When C on O's site with added H near the interface of amorphous SiO₂ on amorphous InGaZnO₄ (model 2) (distance from interface 1 into the amorphous InGaZnO₄: 3.7 Å) is calculated with r²SCAN (remark: one site in one model; one charge is only metastable; the glass itself may hold the carrier; includes a wider rearrangement of the stack; an unsure charge correction; the same calculation in HSE06 missed its lab check), the +3/+2 trap level above the valence band edge of amorphous InGaZnO₄ is 2.07 eV.